Simulation summary

crystal  symmetry  system  theory  remark  result
SiC  F-43m, No. 216  substitutional Sn on the Si site at the Si core of a Lomer dislocation, Burgers vector 1/2⟨110⟩, line along ⟨110⟩, glide plane (001), core structure: 5/7 ring, one defect per 12.3 Å of line  r²SCAN  this method missed its lab check in Si; the crystal between the cell's cores is strongly sheared  segregation energy to the dislocation with E_F at VBM + 0.34 eV, sign chosen so that positive means attraction 1.45 eV; segregation energy to the dislocation with E_F at VBM + 1.66 eV, sign chosen so that positive means attraction 1.45 eV
GaAs  F-43m  S on As's site at the Ga core of the Frank partial of vacancy type, Burgers vector 1/3⟨111⟩, line along ⟨110⟩, fault plane (111), lowest core structure found, one defect per 16.0 Å of line  HSE06 on r²SCAN geometries  the same calculation in r2SCAN missed its lab check in Si; includes the potential of a charged line, which depends on the cell  segregation energy to the dislocation with E_F at VBM + 0.1 eV, sign chosen so that positive means attraction 0.45 eV; segregation energy to the dislocation with E_F at VBM + 1.22 eV, sign chosen so that positive means attraction 0.45 eV
InP  F-43m, No. 216  Ni_In at the P core of the 90° Shockley partial dislocation, Burgers vector 1/6⟨112⟩, line along ⟨110⟩, glide plane (111), core structure: glide set, with the double-period reconstruction, one defect per 16.7 Å of line  HSE06 on r²SCAN geometries  the same calculation in r2SCAN missed its lab check in Si; includes the potential of a charged line, which depends on the cell  segregation energy to the dislocation with E_F at VBM + 0.55 eV, sign chosen so that positive means attraction 0.71 eV; segregation energy to the dislocation with E_F at VBM + 1.35 eV, sign chosen so that positive means attraction 0.93 eV
Ge  Fd-3m  Si on Ge's site at the perfect screw dislocation, Burgers vector 1/2⟨110⟩, line along ⟨110⟩, core structure: glide set, reconstructed with a double period, one defect per 16.1 Å of line  r²SCAN  this method missed its lab check in Si; only the best place tried, as it's hardly bound or is repelled; the clean dislocation would itself be charged  segregation energy to the dislocation for charge state 0, sign chosen so that positive means attraction 0.02 eV
GaP  F-43m, No. 216  Ni interstitial at the perfect screw (0°) dislocation, Burgers vector 1/2⟨110⟩, line along ⟨110⟩, core structure: glide set, reconstructed with a double period, one defect per 15.4 Å of line  r²SCAN  this method missed its lab check in Si  segregation energy to the dislocation for charge state 0, sign chosen so that positive means attraction 1.19 eV
Ta  Im-3m  interstitial Ta at the 1/2⟨111⟩ screw dislocation, Burgers vector 1/2⟨111⟩, line along ⟨111⟩, one defect per 8.5 Å of line  r²SCAN on PBEsol geometries  this method missed its lab check; may not be converged with the cell's size  dislocation binding energy E_b (E_b > 0 means attraction) 0.23 eV